Calculated properties

compound; functional; remark; reaction energy E_rxn, non-interacting separate adsorbates [eV]
ring cleavage of surface-bound cyclo[CCCH2CH2CH(O)CH] to give the open-chain species CCH2CH2CH(O)CHC* on Ru(0001); r2SCAN+rVV10//rev-vdW-DF2; not checked against measurements; -1.04
MoOF4* + B* -> MoOF3* + BF* on Mo (110); r2SCAN+rVV10//rev-vdW-DF2; this method puts whole depositions too far uphill; -0.76